Calculated properties

monoclinic HfO2 (P21/c), N on O's site next to Sr on Hf's site, charge +2, spin 1/2, on the O site with 3 Hf at a mean 2.08 Å, about C1 symmetry, nucleus: Hf with 7 O at 2.05 to 2.25 Å and 1 N at 2.91 Å, 2.91 Å from the atom with the most spin; DFT-HSE06 (remark: the isotropic part lacks core polarization); ¹⁷⁷Hf principal hyperfine coupling constant (smallest in magnitude) 18.7 MHz; principal component of A(¹⁷⁷Hf) with the second-largest magnitude 18.9 MHz; largest-magnitude principal value of the ¹⁷⁷Hf hyperfine tensor 23.4 MHz